First-principles data

hexagonal Ta4ZrN5 (space group P-6m2, No. 187), on the lattice of Ta4NbN5 by DFT (PBEsol) → electronic density of states near the Fermi level (within about 0.2 eV) 0.209 states/eV per atom
cubic Cs3YbF6 (space group Fm-3m, No. 225) by DFT (PBE) (remark: doubtful) → electronic density of states near the Fermi level (within about 0.2 eV) 1.262 states/eV per atom
rock-salt TiC (space group Fm-3m, No. 225) by DFT (PBE) → electronic density of states near the Fermi level (within about 0.2 eV) 0.150 states/eV per atom, mean magnitude of the group velocity on the Fermi surface 5.675 10⁵ m/s
monoclinic FeCoPd2B4 (space group Pm, No. 6) by DFT (PBE) → electronic density of states near the Fermi level (within about 0.2 eV) 0.301 states/eV per atom
cubic KCdI3 (space group Pm-3m, No. 221) by DFT-LDA → electronic density of states near the Fermi level (within about 0.2 eV) 0.372 states/eV per atom
tetragonal HfTa2C3 (space group I4/mmm, No. 139), +1.6% uniaxial strain along [100], other dimensions held by DFT (PBE) → electronic density of states near the Fermi level (within about 0.2 eV) 0.297 states/eV per atom, energy relative to the unstrained structure 4.854 meV atom⁻¹, uniaxial stress (+ tensile, − compressive) 8.196 GPa
tetragonal VMnZn6 (space group P4/mmm, No. 123), -0.8% biaxial strain in the (001) plane by DFT-LDA → electronic density of states near the Fermi level (within about 0.2 eV) 0.414 states/eV per atom, DOS spin polarization near EF 6.55 %, largest local magnetic moment (spin contribution) 1.990 Bohr magnetons, energy relative to the unstrained structure 1.115 meV atom⁻¹, average in-plane stress (tensile positive) -1.528 GPa
trigonal NbBGe2 (space group P3m1, No. 156), on the lattice of VBGe2 by DFT-LDA → electronic density of states near the Fermi level (within about 0.2 eV) 0.063 states/eV per atom